With r2SCAN molecular dynamics, we obtain for the recoil ejection of F from the surface of Si(100)-(2×1), with one OH and one H on each dimer, and every OH on the same side of the row, then modified (OH replaced by F: 2.5 per nm²) (kick along the outward normal to the F atom, which has 1 F-Si bond to the surface and lies 0.60 Å below the highest atom, 1.18 nm² cell at 0 K) (remark: not checked against measurements) an estimated final outward KE of ejected F following a recoil of 6.895 eV of 0.24 eV and an estimated final outward KE of ejected F following a recoil of 8.405 eV of 1.98 eV.